First-principles data

compound, symmetry, case, theory, remark, result
W_5 on fully CH3-terminated Si(111) (one CH3 on each top Si atom), -, "lowest-energy isomer identified, without surface reaction", DFT (PBEsol), the same calculation in r2SCAN+rVV10 missed its lab check, energy per atom relative to the bulk metal 4.08 eV; binding energy per atom against free atoms (positive if bound) 5.07 eV
quartz (O2Si), P3_221, "arsenic incorporated on the oxygen sublattice, charge -1, atom: As with 2 Si at 2.18 to 2.19 Å, part of the defect", HSE06 ΔSCF on r²SCAN geometries, such values missed their lab check, core-level As 3d binding-energy shift (relative to As on Si's site at charge +1) -9.16 eV
the reaction Ru(PhEt)(chd)* → Ru(chd)* + PhEt* on Ru(0001) precovered with 1.3 PhEt per nm², -, "1.59 nm² cell, PhEt: ethylbenzene, chd: 1,3-cyclohexadiene", r²SCAN+rVV10//rev-vdW-DF2, the same calculation in rev-vdW-DF2 missed its lab check on clean surfaces' barriers; the saddle is mainly another motion than the bond's breaking, activation barrier from the adsorbed reactant 1.16 eV
"aqueous etch step in which H2O, aided by ethylenediamine (en), breaks the Si-O bond of the SiO2 model cluster SiF3-OSiH3", -, "1 M etchant, 3 more waters treated explicitly, associative channel", ωB97M-V/SMD//B3LYP-D4, "this method missed its lab check; no saddle was found, so a constrained structure stands in for it", electronic energy of the first transition state relative to the separated reactants (Si-O forms and H transfer) -24.4 kJ/mol
amorphous In-Ga-O with In:Ga = 3:1, -, "O atom (neighbours In at 2.05 Å (which has 5 O), In at 2.11 Å (6 O), In at 2.15 Å (6 O)), quenched sample no. 1, free of defects, convolved with a 1 eV broadening function, energies calibrated on the observed peak of ZnO", r²SCAN with half a core hole, not checked against measurements; a learned potential made the glass, peak cross-section of the O K-edge absorption (1st of 3 peaks) 1.49 Mb; peak cross-section of the O K-edge absorption (2nd of 3 peaks) 0.74 Mb; peak cross-section of the O K-edge absorption (3rd of 3 peaks) 0.67 Mb
fluorine-doped silicate glass (SiOF) with 7 at% F (Si36F8O68 supercell), -, "one HCl molecule, deepest energy well in a single cell, centered 2.9 Å from the closest atom of the undisturbed matrix, with a closest contact of 2.32 Å between H and F", rev-vdW-DF2 on r²SCAN+rVV10 geometries, not checked against measurements; the glass is a bond-switching model, "solution energy (from the free gas, negative if bound) -0.38 eV"
polar orthorhombic HfO2 (space group 29) with cation-site Sc at 6.25% and compensating O vacancies on 1.56% of the O sublattice, -, "no applied stress, one quasirandom Hf30Sc2O63 supercell, single-domain homogeneous reversal, Pbcm-mediated, O crossing from one side of the cation planes to the other", r2SCAN meta-GGA, the same calculation in r2SCAN+rVV10 missed its lab check; real films switch at far lower fields, intrinsic coercive field from the path's steepest slope (forward) 19.0 MV/cm; intrinsic coercive field from the path's steepest slope (backward) 19.0 MV/cm
dissociative ionization of gaseous NbO by electron impact to form Nb⁺ + O + 2 e⁻, -, -, r²SCAN-D4//ωB97X-D3(BJ), not checked against measurements; an atom's spin-orbit lowering may be too small, thermochemical threshold energy at 0 K 14.60 eV
Hf0.5Zr0.5O2 in the monoclinic P21/c phase, -, "in-plane cell vectors of the polar phase's (001) plane scaled by +1% biaxial strain, own orientation of lowest energy, one special quasi-random Hf16Zr16O64 cell", r²SCAN+rVV10, -, density 7.964 g/cm³; effective polar phonon frequency 338 cm-1
the gas-phase dissociative electron attachment e⁻ + SbH2I → SbHI⁻ + H, -, -, r²SCAN-D4//ωB97X-D3(BJ), not checked against measurements, thermochemical threshold energy at 0 K 0.89 eV
gaseous VO(OMe)3, -, name: trimethoxooxovanadium, ωB97M-V without VV10//ωB97X-D3(BJ), not checked against measurements, mean static electronic polarizability 13.9 Å³
gas-phase dissociative ionization e⁻ + EtCp → C5H4 (SMILES [C]1C=CC=C1) + C2H5⁺ + 2 e⁻, -, parent molecule: ethylcyclopentadienyl radical, PBE0-D3(BJ)//ωB97X-D3(BJ), not checked against measurements, thermochemical threshold energy at 0 K 12.51 eV